{"compound": "bare a-HfO2", "system": "MoF6 adsorbed, surface cell area 1.19 nm², p = 10 Pa", "method": "transition-state theory on rev-vdW-DF2//r2SCAN+rVV10", "remark": "this method missed its lab check on desorption; a lower, reacted state exists; includes a rearrangement of the surface; one patch of a glass that a learned potential made", "common logarithm of the fraction of sites occupied by the intact molecule at equilibrium at 250 °C, disregarding reactions": 0.0}
{"compound": "bare (110) face of copper", "system": "MoCl5 adsorbed, surface cell area 1.08 nm², p = 10 Pa", "method": "transition-state theory on optB88-vdW//r2SCAN+rVV10", "remark": "not checked against measurements", "common logarithm of the fraction of sites occupied by the intact molecule at equilibrium at 250 °C, disregarding reactions": 0.0}
{"compound": "methylated amorphous SiO2 (a model of SiOCH), with 2.8 Si-CH3 and 1.4 OH per nm²", "system": "H2 adsorbed on a full inhibitor layer of (dimethylamino)dimethyl(octyl)silane (bound by SiMe2(nOct)(NMe2) + H* → SiC10H23* + C2H7N; 0.7 per nm²), 1.45 nm² cell, gas at 10 Pa", "method": "transition-state theory on ωB97M-V//r2SCAN+rVV10", "remark": "r2SCAN+rVV10 missed its lab check on layers' densities and losses; one patch of a glass that a learned potential made; the slab may have a lower form", "common logarithm of the fraction of sites occupied by the intact molecule at equilibrium at 250 °C, disregarding reactions": -7.6}
{"compound": "bare TiN(100)", "system": "H2 adsorbed on a full inhibitor layer of butanal (bound by butanal → C4H7O* + ½ H2; 5.6 per nm²), 1.78 nm² cell, gas at 10 Pa", "method": "transition-state theory on optB88-vdW//r2SCAN+rVV10", "remark": "r2SCAN+rVV10 missed its lab check on layers' densities and losses", "common logarithm of the fraction of sites occupied by the intact molecule at equilibrium at 250 °C, disregarding reactions": -10.1}
{"compound": "bare (110) face of tungsten", "system": "tricarbonyl(cycloheptatriene)molybdenum adsorbed on a full inhibitor layer of aniline (bound by aniline → C6H6N* + ½ H2; 2.7 per nm²), surface cell area 1.48 nm², p = 10 Pa", "method": "transition-state theory on r2SCAN+rVV10", "remark": "not checked against measurements; with estimated vibrations", "common logarithm of the fraction of sites occupied by the intact molecule at equilibrium at 250 °C, disregarding reactions": -7.5}
{"compound": "bare Ru(0001)", "system": "bis(cyclopentadienyl)ruthenium adsorbed on a full inhibitor layer of ethanol (bound by EtOH → C2H5O* + ½ H2; 5.7 per nm²), 1.57 nm² cell, gas at 10 Pa", "method": "transition-state theory on optB88-vdW//r2SCAN+rVV10", "remark": "not checked against measurements; with estimated vibrations", "common logarithm of the fraction of sites occupied by the intact molecule at equilibrium at 250 °C, disregarding reactions": -6.9}